DFT results

| compound | space group | system | theory | remark | result |
|---|---|---|---|---|---|
| LaB2C2 | P4/mbm | - | r2SCAN meta-GGA | - | phonon contribution to the basal-plane electrical resistivity at room temperature 11.88 μΩ·cm; phonon-induced electrical resistivity in the c direction at room temperature 25.34 μΩ·cm; e-ph coupling constant 0.341; mean free path le of conduction electrons at room temperature 12.79 nm |
| Zr2ZnAl3 | R-3m | - | DFT (PBEsol) | - | phonon contribution to the basal-plane electrical resistivity at room temperature 23.12 μΩ·cm; phonon-induced electrical resistivity in the c direction at room temperature 24.40 μΩ·cm; e-ph coupling constant 0.136; mean free path le of conduction electrons at room temperature 10.36 nm |
| Zr4Cu | I4/mmm | - | r2SCAN meta-GGA | - | phonon contribution to the basal-plane electrical resistivity at room temperature 46.72 μΩ·cm; phonon-induced electrical resistivity in the c direction at room temperature 92.14 μΩ·cm; e-ph coupling constant 0.591; mean free path le of conduction electrons at room temperature 3.337 nm |
| Hf2ZrC3 | I4/mmm | - | r2SCAN meta-GGA | - | phonon contribution to the basal-plane electrical resistivity at room temperature 16.45 μΩ·cm; phonon-induced electrical resistivity in the c direction at room temperature 15.71 μΩ·cm; e-ph coupling constant 0.194; mean free path le of conduction electrons at room temperature 21.70 nm |
| BaPd2P4 | I4/mmm | - | r2SCAN meta-GGA | - | phonon contribution to the basal-plane electrical resistivity at room temperature 40.01 μΩ·cm; phonon-induced electrical resistivity in the c direction at room temperature 82.56 μΩ·cm; e-ph coupling constant 0.380; mean free path le of conduction electrons at room temperature 6.950 nm |
| CaScSb | P4/nmm | - | DFT (PBEsol) | doubtful | phonon contribution to the basal-plane electrical resistivity at room temperature 76.46 μΩ·cm; phonon-induced electrical resistivity in the c direction at room temperature 99.01 μΩ·cm; e-ph coupling constant 0.379; mean free path le of conduction electrons at room temperature 3.959 nm |
| TiTa3C2P2 | P3m1 | cell parameters taken from TiV3C2P2 | r2SCAN meta-GGA | - | phonon contribution to the basal-plane electrical resistivity at room temperature 9.446 μΩ·cm; phonon-induced electrical resistivity in the c direction at room temperature 8.885 μΩ·cm; e-ph coupling constant 0.246; mean free path le of conduction electrons at room temperature 16.10 nm |
| LaHfAs | P4/nmm | - | r2SCAN meta-GGA | - | phonon contribution to the basal-plane electrical resistivity at room temperature 35.69 μΩ·cm; phonon-induced electrical resistivity in the c direction at room temperature 62.53 μΩ·cm; e-ph coupling constant 0.249; mean free path le of conduction electrons at room temperature 7.088 nm |
| HfSc2Ru3 | P4/mmm | - | r2SCAN meta-GGA | doubtful | phonon contribution to the basal-plane electrical resistivity at room temperature 5.589 μΩ·cm; e-ph coupling constant 0.222 |
| ZnPd5Al4 | P4/mmm | - | r2SCAN meta-GGA | - | phonon contribution to the basal-plane electrical resistivity at room temperature 8.677 μΩ·cm; phonon-induced electrical resistivity in the c direction at room temperature 9.346 μΩ·cm; e-ph coupling constant 0.423; mean free path le of conduction electrons at room temperature 12.58 nm |
| MgZr3Ti2 | P4/mmm | - | r2SCAN meta-GGA | - | phonon contribution to the basal-plane electrical resistivity at room temperature 59.35 μΩ·cm; phonon-induced electrical resistivity in the c direction at room temperature 110.2 μΩ·cm; e-ph coupling constant 0.851; mean free path le of conduction electrons at room temperature 2.458 nm |
| D019 Ti3In | P63/mmc | - | DFT (PBEsol) | - | phonon contribution to the basal-plane electrical resistivity at room temperature 99.42 μΩ·cm; phonon-induced electrical resistivity in the c direction at room temperature 43.35 μΩ·cm; e-ph coupling constant 0.300; mean free path le of conduction electrons at room temperature 3.940 nm |
| LaPd2Ga | P63/mmc | on the lattice of ScPd2Ga | r2SCAN meta-GGA | - | phonon contribution to the basal-plane electrical resistivity at room temperature 12.95 μΩ·cm; phonon-induced electrical resistivity in the c direction at room temperature 32.51 μΩ·cm; e-ph coupling constant 0.372; mean free path le of conduction electrons at room temperature 8.075 nm |
| Lu3GeS2 | P-3m1 | - | r2SCAN meta-GGA | - | phonon contribution to the basal-plane electrical resistivity at room temperature 30.47 μΩ·cm; phonon-induced electrical resistivity in the c direction at room temperature 34.73 μΩ·cm; e-ph coupling constant 0.384; mean free path le of conduction electrons at room temperature 6.961 nm |
| Y2S | P63mc | on the lattice of Sc2S | DFT (PBEsol) | - | phonon contribution to the basal-plane electrical resistivity at room temperature 41.31 μΩ·cm; phonon-induced electrical resistivity in the c direction at room temperature 91.15 μΩ·cm; e-ph coupling constant 0.249; mean free path le of conduction electrons at room temperature 6.509 nm |
| PdZn3 | I4/mmm | - | r2SCAN meta-GGA | - | phonon contribution to the basal-plane electrical resistivity at room temperature 7.825 μΩ·cm; phonon-induced electrical resistivity in the c direction at room temperature 13.05 μΩ·cm; e-ph coupling constant 0.349; mean free path le of conduction electrons at room temperature 13.51 nm |
| T′-La2CuO4 | - | ε_biax = +1% in the (001) plane | r2SCAN meta-GGA | - | phonon contribution to the basal-plane electrical resistivity at room temperature 25.96 μΩ·cm; e-ph coupling constant 0.219; mean free path le of conduction electrons at room temperature 10.35 nm |
| SrPt2Zn3 | P6/mmm | - | r2SCAN meta-GGA | - | phonon contribution to the basal-plane electrical resistivity at room temperature 20.68 μΩ·cm; phonon-induced electrical resistivity in the c direction at room temperature 6.372 μΩ·cm; e-ph coupling constant 0.444; mean free path le of conduction electrons at room temperature 9.549 nm |
| Nb2Si | I4/mcm | - | DFT (PBEsol) | - | phonon contribution to the basal-plane electrical resistivity at room temperature 50.96 μΩ·cm; phonon-induced electrical resistivity in the c direction at room temperature 28.63 μΩ·cm; e-ph coupling constant 0.366; mean free path le of conduction electrons at room temperature 4.704 nm |
| La2PTe | P4/mmm | cell parameters taken from La2AsTe | DFT (PBEsol) | - | phonon contribution to the basal-plane electrical resistivity at room temperature 22.44 μΩ·cm; phonon-induced electrical resistivity in the c direction at room temperature 26.93 μΩ·cm; e-ph coupling constant 0.276; mean free path le of conduction electrons at room temperature 9.057 nm |
| HfZr2 | P-6m2 | - | r2SCAN meta-GGA | - | phonon contribution to the basal-plane electrical resistivity at room temperature 45.95 μΩ·cm; mean free path le of conduction electrons at room temperature 3.351 nm |
| LaZnAsN | R3m | - | r2SCAN meta-GGA | - | phonon contribution to the basal-plane electrical resistivity at room temperature 63.62 μΩ·cm; phonon-induced electrical resistivity in the c direction at room temperature 105.1 μΩ·cm; e-ph coupling constant 0.600; mean free path le of conduction electrons at room temperature 2.777 nm |
| InZrAg | P63/mmc | cell parameters taken from MgZrAg | DFT (PBEsol) | - | phonon contribution to the basal-plane electrical resistivity at room temperature 81.98 μΩ·cm; phonon-induced electrical resistivity in the c direction at room temperature 14.33 μΩ·cm; e-ph coupling constant 0.675; mean free path le of conduction electrons at room temperature 3.453 nm |
| Ti2NbMo3N6 | R3 | - | r2SCAN meta-GGA | doubtful: differences from other cells or methods may come from unequal k-meshes, smearings or other settings | phonon contribution to the basal-plane electrical resistivity at room temperature 36.06 μΩ·cm; phonon-induced electrical resistivity in the c direction at room temperature 114.4 μΩ·cm; e-ph coupling constant 0.669; mean free path le of conduction electrons at room temperature 3.260 nm |